First-principles data

According to DFT (PBE), the (10-10) surface of InBi [P63/mmc] (14.4 Å film) has an electronic density of states near the Fermi level (within about 0.2 eV) of 0.556 states/eV per atom.
At the DFT (PBE) level, the (1 1 1) face of cubic K [Im-3m, #229] (film thickness 10.6 Å) shows a work function φ of 2.25 eV. When K (Im-3m) is measured, the work function is 2.25 eV (approximate, photoelectric threshold).
At the r2SCAN meta-GGA level, a neutral Hf vacancy (site 2 of 3) in Hf3ZrMoWN6 [R3] (48-atom cell, from the pure elements) (remark: doubtful: the cell's symmetry or starting geometry may have kept it from a lower structure) shows an E_f of 1.37 eV.
At the DFT-LDA level, the (1 1 0) face of cubic InGa [Pm-3m, #221] (film thickness 10.0 Å) shows an electronic density of states near the Fermi level (within about 0.2 eV) of 0.458 states/eV per atom.
According to optB88-vdW, Pb substituting for Ti in HfTiN2 [P4/mmm] (1 in 8) has an electronic density of states near the Fermi level (within about 0.4 eV) of 0.361 states/eV per atom.
According to DFT (PBE), Li2CuMoWO8 [P1] has a formation energy of -1.89 eV atom⁻¹.
According to r2SCAN+rVV10, Fe_Ni (site 1 of 3) in rhombohedral Pt2Ni5 [R-3m, #166] (20% Fe-doped) has an electronic density of states near the Fermi level (within about 0.4 eV) of 0.898 states/eV per atom, a spin polarization near the Fermi level of -64.99 %, a net spin magnetisation per cell of 6.519 Bohr magnetons and a highest spin moment of any atom of 3.018 Bohr magnetons.
According to DFT (PBEsol), the (001) surface of Ni3Al4 [C2/m] (12.4 Å film) has a work function φ of 4.80 eV.
At the WC level, tetragonal PrSbTe [P4/nmm, #129] shows a computed Eg of 0.00 eV.
At the DFT (PBEsol) level, In2AlSb2As [Imm2] shows an average volume per atom of 30.4 Å3/atom.
According to DFT (PBEsol), In2GaAs3 [Cc] has a shortest nearest-neighbor distance of 2.458 Å.
At the SevenNet-0 (machine-learned potential) level, Co2CuAu3In6 [P2/m] shows a VRH shear modulus G of 17.12 GPa, a Hill-averaged Young's modulus of 48.10 GPa, a highest zone-center phonon frequency of the computed cell of 200.3 cm^-1, a mixing enthalpy with respect to Cmmm CoAuIn2 and Cmmm CuAuIn2 of -2.049 meV atom⁻¹, a Voigt-Reuss-Hill Poisson ratio ν_VRH of 0.404 and a polycrystalline P-wave velocity of 3.308 km s⁻¹.
At the GFN1-xTB (tight binding) level, monoclinic Ga6AlInN8 [Cm, #8] shows an average volume per atom of 13.3 Å3/atom.
At the HSE06 hybrid DFT level, the (1 1 0) face of tetragonal SrCaPCl [P4/mmm, #123] (film thickness 9.1 Å) shows a valence band maximum below the vacuum level of 3.79 eV.
At the r2SCAN meta-GGA level, orthorhombic SiGe [Ama2, #40] shows a lattice constant a of 3.925 Å, a cell parameter along the b axis of 11.09 Å, a c-axis length of 7.847 Å, a mass density of 3.917 g cm⁻³, an average nearest-neighbour interatomic distance of 2.379 Å and a shortest distance between non-H atoms of 2.365 Å.
At the HSE06@PBE level, monoclinic Sn3Ge3N8 [Pm, #6] shows a computed largest spacing between adjacent energy levels near the Fermi level of 2.059 eV and a computed energy separation between the highest filled and lowest empty states of 2.059 eV.